Computed values

| crystal | case | theory | remark | result |
|---|---|---|---|---|
| Ni substituting for one Si atom at a depth of 0.4 Å in Si-terminated TaSi2(10-12) | - | rev-vdW-DF2 | this method missed its lab check on pure metals | Ni-for-Si replacement energy (reference states: ferromagnetic solid for Ni, elemental solid for Si) 1.18 eV; E_seg (vs. equivalent site 4.2 Å deep, negative when this site is preferred) 0.17 eV |
| Cl-doped Pd(111) (one substitutional Cl in the topmost layer) | chlorine relaxes away from the ideal site | rev-vdW-DF2 | this method missed its lab check on pure metals | reaction energy for substituting Cl for Pd, consuming HCl(g) and yielding ½ H2(g) and Pd(s) -0.12 eV; E_seg (vs. equivalent site 4.5 Å deep, negative when this site is preferred) -2.17 eV |
| Ag substituting for one Pt atom at a depth of 4.6 Å in Pt(111) | - | RPBE on rescaled rev-vdW-DF2 geometries | the same calculation in rev-vdW-DF2 missed its lab check on pure metals | substitution energy of Ag for Pt relative to bulk Ag and bulk Pt 0.16 eV |
| stepped Rh(211) with one Rh atom at a depth of 2.2 Å replaced by O | oxygen relaxes away from the ideal site | rev-vdW-DF2 | this method missed its lab check on pure metals; metastable, as the impurity lies over 1 eV lower away from the site | substitution energy of O for Rh (O referenced to gas-phase H2O minus H2, Rh to solid Rh) 3.31 eV; E_seg (vs. equivalent site 4.5 Å deep, negative when this site is preferred) -0.30 eV |
| Sn substituting for one Mo atom at a depth of 3.0 Å in Mo(100) | - | rev-vdW-DF2 | this method missed its lab check on pure metals | substitution energy E_sub (Sn from solid α-Sn, Mo to solid Mo) 0.60 eV; E_seg (vs. equivalent site 4.6 Å deep, negative when this site is preferred) -0.46 eV |
| Pd in place of one Al atom in the top plane of the Al/Sc-terminated Al3Sc(111) surface | - | r2SCAN+rVV10 on rescaled rev-vdW-DF2 geometries | the same calculation in rev-vdW-DF2 missed its lab check on pure metals | substitution energy of Pd for Al relative to bulk Pd and bulk Al -0.55 eV; E_seg (vs. equivalent site 4.9 Å deep, negative when this site is preferred) 0.32 eV |
| single Ni-for-Co substitution in the surface plane of CoSi2(110) with mixed Co/Si termination | - | RPBE on rescaled rev-vdW-DF2 geometries | the same calculation in rev-vdW-DF2 missed its lab check on pure metals | substitution energy (Ni taken from ferromagnetic solid Ni, Co returned to ferromagnetic solid Co) -0.16 eV; E_seg (vs. equivalent site 3.8 Å deep, negative when this site is preferred) -0.20 eV |
| Ti in place of one Ir atom 3.8 Å below the Ir(100) surface | - | rev-vdW-DF2 | this method missed its lab check on pure metals; the real surface reconstructs, unlike this one | substitution energy of Ti for Ir relative to bulk Ti and bulk Ir -2.40 eV |